Ge(111) covered by CoSi2; r2SCAN; interface energy: 0.677 J/m²
ZnTe(001) covered by Na; r2SCAN; interface energy: -2.25 J/m²
AlSb(001) covered by YSb; r2SCAN; interface energy: 0.561 J/m²
Si(110) covered by IrSi; r2SCAN; interface energy: 1.16 J/m²
AlP(001) covered by Bi; r2SCAN; interface energy: 0.991 J/m²
CdS(000-1) covered by NiGa; r2SCAN; interface energy: 0.856 J/m²
Cd2SeTe(110) covered by Au; r2SCAN; interface energy: 0.629 J/m²
NiGa on GaAs(001); r2SCAN; interface energy: 0.981 J/m²
InP(110) covered by Ir; r2SCAN; interface energy: 0.787 J/m²
Ga2AsSb(001) covered by Au; r2SCAN; interface energy: 0.310 J/m²
ZnTe(001) covered by ZrSi; r2SCAN; interface energy: 0.807 J/m²
Lu3Si5 on CdTe(001); r2SCAN; interface energy: -0.306 J/m²
GaSb(100) covered by Ru2Si; r2SCAN; interface energy: 1.20 J/m²
GaAs(100) covered by Au; r2SCAN; interface energy: 0.573 J/m²
Ga2AsSb(110) covered by NiSi; r2SCAN; interface energy: 1.01 J/m²
Cu/Ru metal–metal heterointerface; r2SCAN; interface energy: 1.05 J/m²; work of separation: 3.36 J/m²
Tb on GaAs(110); r2SCAN; interface energy: -3.13 J/m²
NiGe on GaP(001); r2SCAN; interface energy: 1.10 J/m²
Si(100) covered by Y5Ge3; r2SCAN; interface energy: 0.328 J/m²
MoSi2 on CdSe(0001); r2SCAN; interface energy: 1.66 J/m²
TiB2 on Si(001); r2SCAN; interface energy: 2.52 J/m²
Ge(110) covered by V5Si3; r2SCAN; interface energy: 1.47 J/m²
SiGe(100) covered by In; r2SCAN; interface energy: 0.500 J/m²
Cr on CdZnTe2(110); r2SCAN; interface energy: 1.93 J/m²